| formula | symmetry | case | method | result | expt. |
|---|---|---|---|---|---|
| K2PtC2 | No. 194 | - | DFT (r2SCAN) | density 4.21 g/cm³; energy above competing phases 52 meV/atom; cohesive energy 4.65 eV/atom | - |
| CeGdSc2O6 | No. 11 | - | r2SCAN+U | density 6.25 g/cm³; energy above competing phases 6 meV/atom | - |
| brownmillerite Sr2In2O5 | - | - | DFT (r2SCAN) | density 5.74 g/cm³; energy above competing phases 47 meV/atom; cohesive energy 4.87 eV/atom | - |
| Hg3Mn2Se3 | No. 164 | - | r2SCAN+rVV10 | density 8.44 g/cm³; cohesive energy 2.62 eV/atom; states at Fermi level 0.30 per eV per atom | - |
| CoSO4·H2O | C2/c | - | r2SCAN+U | density 3.24 g/cm³; energy above competing phases -31 meV/atom | density 3.13 g/cm³ |
| Er2CuO4 | I4/mmm | - | DFT (r2SCAN) | density 9.21 g/cm³; energy above competing phases 41 meV/atom | - |
| La4Mg3FeNi16 | No. 215 | - | DFT (r2SCAN) | density 7.67 g/cm³; cohesive energy 4.35 eV/atom; states at Fermi level 0.761 per eV per atom | - |
| MnCo | I41/amd | - | DFT-PBE | density 8.58 g/cm³; energy above competing phases 73 meV/atom; cohesive energy 4.47 eV/atom; states at Fermi level 1.23 per eV per atom | - |
| CaCo2N2 | No. 71 | - | DFT (r2SCAN) | density 5.07 g/cm³; energy above competing phases 211 meV/atom; cohesive energy 4.44 eV/atom; states at Fermi level 0.52 per eV per atom | - |
| Cu3Mo2Cl9 | No. 8 | - | DFT (r2SCAN) | density 3.65 g/cm³; cohesive energy 3.36 eV/atom | - |
| Mn3GeC | No. 221 | no spin | DFT (r2SCAN) | density 7.89 g/cm³; cohesive energy 3.92 eV/atom; states at Fermi level 1.70 per eV per atom | - |
| MgTi2Ag2 | I4/mmm | - | DFT (r2SCAN) | density 6.39 g/cm³; energy above competing phases 19 meV/atom; cohesive energy 3.46 eV/atom; states at Fermi level 0.37 per eV per atom | - |
| V2Rh4GeAs | No. 123 | - | DFT-PBE | density 9.80 g/cm³; cohesive energy 5.46 eV/atom; states at Fermi level 0.81 per eV per atom | - |
| Cr3Ge | No. 223 | no spin | DFT (r2SCAN) | density 8.08 g/cm³; cohesive energy 3.50 eV/atom; states at Fermi level 0.72 per eV per atom | Cr3Ge (cubic, Pm-3n): density 7.28 g/cm³ |
| Rb2AgGaBr6 | No. 87 | - | r2SCAN+rVV10 | density 4.61 g/cm³; energy above competing phases 52 meV/atom; cohesive energy 2.93 eV/atom | - |
| CoBeSi | No. 44 | - | DFT (r2SCAN) | density 5.48 g/cm³; energy above competing phases 22 meV/atom; cohesive energy 4.73 eV/atom; states at Fermi level 0.35 per eV per atom | - |
| Bi3SbI2Br2 | No. 8 | - | r2SCAN+rVV10 | density 6.67 g/cm³; energy above competing phases 18 meV/atom; cohesive energy 2.47 eV/atom | - |
| LiSnTa2S4 | No. 166 | - | r2SCAN+rVV10 | density 7.04 g/cm³; cohesive energy 5.48 eV/atom; states at Fermi level 0.186 per eV per atom | - |
| Li2RhPb | No. 216 | - | DFT (r2SCAN) | density 8.33 g/cm³; energy above competing phases -8 meV/atom; cohesive energy 3.19 eV/atom; states at Fermi level 0.46 per eV per atom | - |
| Nb3As7 | Im-3m | - | DFT (r2SCAN) | density 7.06 g/cm³; energy above competing phases 329 meV/atom; cohesive energy 4.16 eV/atom; states at Fermi level 0.99 per eV per atom | - |
| TaIrP | No. 62 | - | DFT (r2SCAN) | density 15.59 g/cm³; energy above competing phases 189 meV/atom; cohesive energy 6.86 eV/atom; states at Fermi level 0.69 per eV per atom | - |
| CsCuSe3 | No. 2 | - | DFT (r2SCAN) | density 4.77 g/cm³; cohesive energy 2.97 eV/atom | - |
| Tl3PbInTe3 | No. 42 | - | r2SCAN+rVV10 | density 8.55 g/cm³; energy above competing phases 16 meV/atom; cohesive energy 2.91 eV/atom | - |
| NaAg2BiF6 | No. 14 | - | DFT (r2SCAN) | density 6.11 g/cm³; cohesive energy 3.51 eV/atom | - |
| Nd2Tl | No. 194 | - | DFT-PBE | density 8.69 g/cm³; energy above competing phases 17 meV/atom; states at Fermi level 1.38 per eV per atom | - |
| RbRuO3 | R-3 | - | r2SCAN+rVV10 | density 5.04 g/cm³; energy above competing phases 27 meV/atom; cohesive energy 4.61 eV/atom | - |
| TaSbO4 | Cmcm | - | DFT-PBE | density 7.10 g/cm³; energy above competing phases 61 meV/atom; cohesive energy 6.05 eV/atom | TaSbO4 (stibiotantalite, Pna21): density 7.53 g/cm³ (calculated from X-ray cell) |
| Th2Sb | No. 139 | - | DFT (r2SCAN) | density 10.55 g/cm³; energy above competing phases -8 meV/atom; cohesive energy 5.55 eV/atom; states at Fermi level 0.72 per eV per atom | - |
| YPtGa2 | No. 194 | - | DFT (r2SCAN) | density 9.30 g/cm³; energy above competing phases 42 meV/atom; cohesive energy 4.84 eV/atom; states at Fermi level 0.32 per eV per atom | - |
| Cs2AuSb | No. 63 | - | DFT (r2SCAN) | density 5.70 g/cm³; energy above competing phases -41 meV/atom; cohesive energy 2.47 eV/atom | - |
| LaVO3 | Pnma | - | r2SCAN+U | density 6.50 g/cm³ | - |
| LiInS2 | P-4m2 | - | DFT (r2SCAN) | density 3.40 g/cm³; cohesive energy 3.60 eV/atom | LiInS2 (Pna21): density 3.44 g/cm³ (single crystal, annealed, rose-coloured) |